Calculated properties

- bare, unpassivated (110) NiAl, Si atom (in C2H6ClSi; bonded to 2 C and Cl, and to Ni of the surface) of reacted SiMe2Cl2 (split into C2H6ClSi (on Al and Ni) and Cl (on Al and Ni)), surface concentration Γ = 1.08 nm⁻²: RPBE ΔSCF on r2SCAN+rVV10 geometries (remark: not checked against measurements; other products may be lower) core-level Si 2p3/2 binding-energy shift (relative to Si bonded to 2 C and 2 Cl in gaseous SiMe2Cl2, after adding the adsorbate-free surface's work function) -2.98 eV
- S substituting for Ni at the coincidence interface of Pnma NiSi(010) with two sheets of graphene, substituting on the most open Ni site, one solute atom per 1.13 nm², matched at 4:21 surface cells, rotated by 12.6°, graphene strained by 2.4% and 1%: r2SCAN+rVV10 (remark: not checked against measurements; an idealized interface, with no sites tried inside the graphene; the solute relaxes over 1 Å off that site) ΔE_seg from a substitutional site in bulk NiSi (negative = attractive) -3.62 eV
- (110) facet of RhAl, Al/Rh-terminated, with adsorbed CH3CH(CH2)CH3, cell cross-section 1.01 nm^2: rev-vdW-DF2 (remark: not checked against measurements; a forced packing, past saturation) E_f per adsorbate at 6.9 nm⁻² (average, referenced to CH4(g) and H2(g)) 3.77 eV
- indium gallium zinc oxide (space group R3m), Mg at the Zn position (MgZn), ordered structure, neutral defects, concentration 1 × 10²⁰ cm⁻³, directionally averaged: PBEsol (partly with r2SCAN force constants) + T-matrix and Boltzmann transport (remark: the same calculation in r2SCAN missed its lab check; the real, disordered material conducts heat much less well; probably a little high, from the phonon mesh) loss of lattice thermal conductivity (LTC) at room temperature 5.3 %, additional thermal resistivity at room temperature 2.4 m K/kW
- oxygen vacancy in an O-rich W(110)/a-HfO2/W(110) stack (6.2 additional O per nm²), interface #1, 1.5 Å from the electrode's outermost atomic layer, first shell of 1 Hf and 2 W, 8.8×10¹³/cm²: LAK (remark: one site in one model; only its sign was checked against measurements) shift in electron barrier height (positive if the EWF increases) -0.02 eV
- amorphous multicomponent oxide with In, Ga and Zn cations in a mole ratio of 1:4:1, O atom (bonded to 2 In, 1 Ga and 1 Zn; to 2 In and 1 Ga without the defect; 3.36 Å from the defect) at interstitial H (charge -1; as a hydroxyl; nearest metals Ga at 2.4 Å, Ga at 2.5 Å, In at 2.6 Å, Ga at 2.7 Å and In at 2.9 Å): HSE06 on r2SCAN geometries (remark: such values missed their lab check; a learned potential made the glass; metals trap two of the electrons, and in HSE06 such forms are almost never as stable as charge +1; includes a lasting rearrangement of the glass; the sign means little, as η is near 1) C_Q (e²qQ/h) of ¹⁷O 3.06 MHz
- molybdenum disilicide (space group I4/mmm), C11b-type, stress-relaxed [001] tensile test, constant hydrostatic P = 8 GPa, stress and strain referenced to the unstretched crystal at P: RPBE (remark: past the first instability in r2SCAN) tensile Cauchy stress σ at a strain of 12.5% 36.0 GPa, tensile Cauchy stress σ at a strain of 15% 38.4 GPa, tensile Cauchy stress σ at a strain of 17.5% 39.5 GPa, tensile Cauchy stress σ at a strain of 20% 40.0 GPa, tensile Cauchy stress σ at a strain of 22.5% 39.7 GPa, tensile Cauchy stress σ at a strain of 25% 38.8 GPa
- B-niobium pentoxide, Y at the Nb position (YNb): DFT (r2SCAN) unpaired-electron count n_unp at a net charge of -1 1, unpaired-electron count n_unp at a net charge of -2 0.0
- hexagonal boron nitride, H–H complex (H_i–H_i), at the measured lattice, charge -1, spin 1/2, about C2h symmetry: DD-PBE0 on HSE06 geometries (remark: this charge is never the stable one) spin population summed over all B atoms 0.38 electrons, spin population summed over all H atoms 0.41 electrons, spin population summed over all N atoms 0.21 electrons
- gas-phase ion-pair formation e⁻ + Ru(OMe) → Ru⁺ + OCH3⁻ + e⁻: ωB97M-V//ωB97X-D3(BJ) (remark: not checked against measurements; an atom's spin-orbit lowering may be too small) 0 K thermochemical threshold energy 8.30 eV
- clean Si(001)-2×1, with one Sb atom in the nearest like top site that isn't bonded to the site, reaction SiH2Cl2(g) → SiHCl2* + H* (dissociative adsorption) at the two atoms of one dimer (bare Si and bare Si), 2.36 nm² cell: rev-vdW-DF2//r2SCAN+rVV10 (remark: not checked against measurements) adsorption energy prior to reaction, negative for binding -0.41 eV, E(product) − E(separated reactants) -2.24 eV, reaction energy at the most stable site found, from separated reactants to product -2.33 eV
- dissociation of adsorbed CH2NH2 into adsorbed CHNH2 and H on the N/Ti-terminated TiN(100) surface: r2SCAN+rVV10//rev-vdW-DF2 (remark: not checked against measurements) reaction energy E_rxn, non-interacting separate adsorbates 1.22 eV
- a single Co adatom on Co(0001) with a quarter monolayer of C: RPBE (remark: the added element's arrangement is assumed) shortest interatomic distance to C at the top of the lowest hopping barrier 1.86 angstrom, saddle-point height over the outermost atom of the clean surface, lowest-energy hopping path 0.88 angstrom, Bader charge at the saddle point of the lowest-barrier hop 0.41 e, abs(ms) of the adatom from Hirshfeld partitioning, saddle point of the lowest-barrier hop 1.67 μB
- atomic F adsorbed on N-terminated ε-TaN(10-11): r2SCAN+rVV10//rev-vdW-DF2 (remark: the same calculation in rev-vdW-DF2 missed its lab check) E_ads (negative if bound) -6.23 eV, formation energy referenced to gas-phase HF and H2 -2.55 eV
- gaseous MoCl2I⁻, anion of: dichloroiodomolybdenum: ωB97M-V//ωB97X-D3(BJ) lowest-energy spin multiplicity 5
- 2H-MoS2 (P63/mmc) with Re on 12.5% of the Mo sites (2.3×10²¹ cm⁻³), bulk layered crystal, periodic array of neutral dopants, at the undoped r2SCAN+rVV10 lattice, no spin-orbit coupling: HSE06 on r2SCAN+rVV10 geometries (remark: not checked against measurements) dopant-induced shift of the lowest CBM sublevel -0.264 eV, unfolding weight of the lowest-energy CBM sublevel 43 %, doping-induced shift of the second-lowest level of the split conduction band edge -0.119 eV, spectral weight of the second-lowest sublevel of the split CBM 35 %, energy change from undoped to doped crystal for the third-lowest sublevel of the conduction band minimum -0.065 eV, spectral weight of the third-lowest level into which the conduction band edge splits 13 %
- interstitial hydrogen in amorphous indium gallium zinc oxide (In:Ga:Zn = 10:1:1), Δμ = 0 relative to ½H2, EF = CBM, sample 7 with 177 atoms: HISS (remark: a learned potential made the glass; the activation energy is too high, to judge by measurements) E_form,min + E_mig (long-range), charge +1 0.16 eV
- TiO2 in the rutile structure with Mg on 1 of the Ti sites and 1 O site left vacant in 8 formula units, IrO2-clamped (101) epitaxial film, most stable arrangement identified, space group P1, ideal rutile axis convention, fixed-strain monodomain values at 0 K: DFT-PBEsol (remark: the same calculation in r2SCAN+rVV10 missed its lab check; for one orientation of the dopants; the cell is polar, so this may be a frozen ferroelectric's response; r2SCAN+rVV10 missed a lab check of how strain shifts anatase's soft mode; undoped rutile TiO2 comes out much too soft) electric-field-induced polarisation at 1 MV/cm along the softer of the two film-normal directions 8.45 μC/cm², stored energy density U (E = 1 MV/cm, out of plane, softer polarity) 4.21 J/cm³
- chlorinated monoclinic HfO2(-111), with 9.2 Cl per nm², reaction Hf* + Cl* + Hdmae(g) → Hf(dmae)* + HCl(g) (dmae = 2-dimethylaminoethoxide) at a top Hf atom (originally bonded to 4 O and 3 Cl), 1.31 nm² cell: r2SCAN+rVV10 (remark: not checked against measurements; includes the strain of a crowded layer; may include a rearrangement of the surface) reaction energy ΔE for taking up the ligand -1.13 eV
- aqueous conversion of [BiF2(OH)(H2O)2] (distorted square pyramidal, singlet) to [BiF2(OH)] (trigonal pyramidal, singlet), reaction balanced with liquid water: PBE0-D3(BJ)/SMD//B3LYP-D4 with no outer waters (remark: not checked against measurements) standard-state Gibbs free energy change (25 °C) -8.6 kJ/mol
- the reaction SiBrCl* → SiCl* + Br* on Si-terminated C54-TiSi2(111): rev-vdW-DF2 (remark: not checked against measurements) reaction energy E_rxn, non-interacting separate adsorbates 0.00 eV
- gaseous GeMe3(O2CH), name: (formato)trimethylgermane: binary-encounter-Bethe (BEB) theory on Hartree-Fock orbitals with an ωB97M-V threshold (remark: not checked against measurements) peak total electron-impact ionisation cross-section 16.0 Å², incident electron energy at maximum ionization cross section 80 eV
- bare W(110), p-toluidine adsorbed, 1.13 nm² cell: transition-state theory on rev-vdW-DF2//r2SCAN+rVV10 (remark: this method missed its lab check on desorption) Arrhenius activation energy for molecular desorption (250 °C) 3.31 eV, lg(k_des/s⁻¹), molecular desorption, T = 150 °C -19.1, lg(k_des/s⁻¹), molecular desorption, T = 250 °C -11.5, lg(k_des/s⁻¹), molecular desorption, T = 350 °C -6.4, lg(k_des/s⁻¹), molecular desorption, T = 450 °C -2.8
- Ni2Al3 (space group P-3m1), native Al interstitial (Al_i), non-split, open-site interstitial, lowest E_f of those found: r2SCAN + dilute-defect thermodynamics with r2SCAN vibrations (remark: not checked against measurements) log10 of the equilibrium defect site fraction (per lattice site) at 400 °C, on-stoichiometry -4.6, log10 of the equilibrium defect concentration per lattice site at 400 °C with 0.2 at.% excess Al -3.8, log10 of the equilibrium defect concentration per lattice site at 400 °C with 0.2 at.% excess Ni -5.7
- zircon-type hafnium silicate, Si vacancy (VSi), ground-state configuration in each charge state: DFT (r2SCAN) (remark: the supercell may bias an open shell's anisotropy; not checked against measurements) biaxial strain coefficient of the formation energy ((001) plane, tensile strain positive) in charge state -1, Fermi energy at the valence-band maximum -103 meV/%, strain sensitivity of the defect formation energy under [100] uniaxial tensile stress, signed minimum over orientations (q = -1, Fermi level at VBM) -55 meV/%, max ∂E_form/∂ε for [100] uniaxial stress, tension positive, maximum taken over orientations, charge state q = -1, εF = VBM -43 meV/%
- first transition state in the aqueous cleavage of the Si-C bond of Si(OH)3-CH2NH2 (a cluster model of a low-k film, as made or after a plasma) by water, 3 further explicit waters, in pure water, associative path; at this point: Si-O forms: B3LYP-D4/C-PCM distance between the central Si and the leaving C 1.893 angstrom, imaginary frequency (absolute value) 185 1/cm, length of the partially formed Si-O bond 2.369 angstrom, angle between the forming bond and the leaving-group bond 82 deg
- V_O defect in the interface region of a-Al2O3 on a-In3GaZn2O8, 2.2 Å into the amorphous Al2O3 from interface 1, total charge +2, reaction: H in the O vacancy + H on a nearby anion → the vacancy + H2: HISS (remark: one path at one site in one model; not checked against measurements) energy of the transition state relative to the final state 0.25 eV
- dissociative electron capture by gaseous C2HF5 to give C2F5 + H⁻, parent molecule: pentafluoroethane: PBE0-D3(BJ)//ωB97X-D3(BJ) (remark: not checked against measurements) 0 K thermochemical threshold energy 3.59 eV
- 2H-molybdenum diselenide, Ge at the Mo position (GeMo): DD-RSH-CAM r_min(Ge–Se), charge state q = -1 2.51 angstrom, magnitude of the Ge displacement from its lattice site for defect charge -1 0.08 angstrom, r_min(Ge–Se), charge state q = -2 2.52 angstrom, magnitude of the Ge displacement from its lattice site for defect charge -2 0.07 angstrom
- removal of H2O from gaseous GaCl3(OH2) to leave GaCl3: r2SCAN-D4//ωB97X-D3(BJ) (remark: not checked against measurements) BDE at 0 K 0.82 eV
- cubic diamond (carbon), interstitial B atom (B_i), ground-state configuration in each charge state: DD-r2SCAN lowest principal value of the force dipole tensor at defect charge q = +1, Fermi level at the top of the valence band (positive when it dilates the crystal) 17.2 eV, middle eigenvalue of the elastic dipole tensor, charge state +1, EF at the valence band maximum (positive for lattice expansion) 27.6 eV, highest principal component of the elastic dipole tensor, P_max (charge state +1, Fermi level at the valence band maximum, positive for expansion of the host) 51.9 eV
- the gas-phase dissociative electron attachment e⁻ + RuH(PF3)4 → RuH(PF3)3 + PF3⁻: B2GP-PLYP-D3(BJ)//ωB97X-D3(BJ) (remark: not checked against measurements) 0 K thermochemical threshold energy 2.36 eV